DFT results

The (010) surface of In2GaP2Sb (space group Cm, monoclinic) (8.4 Å thick film) was studied in r²SCAN+SOC (remark: doubtful: it includes the strain energy of another functional's geometry), where its surface energy γ equals 0.5 J m⁻².